First-principles data

* MgCd4BeS3Te3 in Cm: WC energy of mixing from Cd5BeS3Te3 and Mg5BeS3Te3 in the Cm structure 1.148 meV/atom